Computed values

Formula & Space group & Case & Method & Remark & Result \\
\hline
TiW$_2$ & P6$_3$/mmc & - & DFT-PBEsol & - & bulk modulus 228 GPa \\
Sr2MgPd4Sb3 & P-4m2 & - & DFT-PBEsol & - & formation energy -0.81 eV/atom \\
Mn$_3$Si$_2$Te$_6$ & P-31c & under 1.5 GPa & DFT-PBEsol & not the ground state & change in volume -5.548 % \\
CsCoS$_2$ & R3m & - & PBEsol+SOC & - & hole mass (harmonic mean over directions) 1.886 m_e \\